{"compound": "Pt2Rh2TiScMg2", "space_group": "P-42m, #111", "method": "HSE", "enthalpy of formation [eV per atom]": -1.02}
{"compound": "Pd6Au2Ag", "space_group": "C2/m", "system": "(100) surface, 8.4 Å film", "method": "r2SCAN+SOC", "vacuum work function [eV]": 4.95}
{"compound": "Pt4Ca3Si2", "space_group": "C2/m, #12", "system": "As_Si, substituted fraction x = 1/6", "method": "r²SCAN", "substitution energy [eV]": 0.08}
{"compound": "MgCa4(001) surface", "space_group": "P-421c, #114", "system": "11.5 Å thick", "method": "r²SCAN", "remark": "doubtful: the k-mesh, or the interpolation on it, may be too coarse", "vacuum work function [eV]": 2.80}
{"compound": "AgPd9Mn2", "space_group": "P4/mmm, #123", "method": "GGA-PBEsol", "DOS within ~0.4 eV of EF [states/eV per atom]": 0.981, "DOS spin polarization near EF [%]": 5.28, "maximum site-projected spin moment [μ_B]": 3.936}
{"compound": "SnGe5(010) surface", "space_group": "P21/m, #11", "system": "8.2 Å thick hydrogen-passivated film", "method": "LDA", "remark": "doubtful: it includes the strain energy of another functional's geometry", "surface energy referenced to the bulk and molecular H2 [J m-2]": 0.305}
{"compound": "VY3O6", "space_group": "R-3, #148", "system": "Cl_O (site 2 of 2), substituted fraction x = 1/24", "method": "B1WC", "calculated HOMO-LUMO energy gap ΔEHL [eV]": 1.003, "net magnetic moment of the simulation cell (spin only) [μ_B]": 9, "maximum site-projected spin moment [μ_B]": 2.543}
{"compound": "Cd3S2Te", "space_group": "P63mc, #186", "system": "neutral Cd_Te, 48-atom supercell", "method": "MS1", "remark": "doubtful", "net magnetic moment of the simulation cell (spin only) [μ_B]": 0.247, "maximum site-projected spin moment [μ_B]": 0.022}